Y3Ag5 [P-62m] was studied in r2SCAN, where its nearest neighbours (Ag–Ag) equals 2.92 Å and its nearest neighbours (Y–Ag) equals 3.00 Å.
Within r2SCAN+rVV10 shifted to the HSE06 gap, C2H7BF4N4O [P21/c] is found to have an onset of direct absorption at 1 per μm of 6.64 eV, a calculated onset above band gap of 0.02 eV, an onset of direct absorption at 10 per μm of 6.64 eV, a direct absorption at 589 nm of 0.00 per μm and an efficiency of an ideal solar cell 0.5 μm thick by direct absorption of 0.0 %.
Within r2SCAN, Ce2CdN2Se2 [P42/nmc] is found to have an electron mass (in the ab plane) of 13 m_e.
Fe3Ni3Ir2 [Immm] was studied in r2SCAN, where its electrons per atom (filled shells, Fe 3d) equals 6.6, its band centre from the Fermi level (filled shells, Fe 3d) equals -3.19 eV, its electrons per atom (filled shells, Ni 3d) equals 8.8, its band centre from the Fermi level (filled shells, Ni 3d) equals -2.19 eV, its electrons per atom (filled shells, Ir 5d) equals 8.0 and its band centre from the Fermi level (filled shells, Ir 5d) equals -3.63 eV.
Within r2SCAN+rVV10, SrPb2MgCl8 (strontium lead magnesium chloride) [P2/m, #10] is found to have a field gradient Vzz (Sr) of 4.77 ×10²¹ V/m², a field gradient's asymmetry (Sr) of 0.49, a quadrupole coupling size (Sr) of 35.2 MHz, a highest NQR line (Sr) of 5.75 MHz, a field gradient Vzz (Pb) of 3.20 ×10²¹ V/m² and a field gradient's asymmetry (Pb) of 0.57.
BaYCuTe2S [Cmcm, #63] was studied in HSE06, where its calculated least direct gap equals 1.79 eV, its calculated band gap with spin-orbit coupling equals 1.06 eV and its calculated least direct gap with spin-orbit coupling equals 1.62 eV.
Ba2LaBiO6 (barium lanthanum bismuth oxide) [P21/c, #14] was studied in r2SCAN shifted to the HSE06 gap, where its onset of direct absorption at 1 per μm equals 3.99 eV, its calculated onset above band gap equals 0.46 eV, its onset of direct absorption at 10 per μm equals 4.30 eV, its direct absorption at 589 nm equals 0.00 per μm and its efficiency of an ideal solar cell 0.5 μm thick by direct absorption equals 0.0 %.
CuMgO2 (copper magnesium oxide) [I41/amd, #141] was studied in r2SCAN, where its bulk over shear modulus equals 1.77, its longitudinal sound speed equals 7.28 km/s, its transverse sound speed equals 4.13 km/s, its mean sound speed equals 4.60 km/s, its Debye temperature equals 641 K and its minimum lattice thermal conductivity equals 1.9 W/(m K).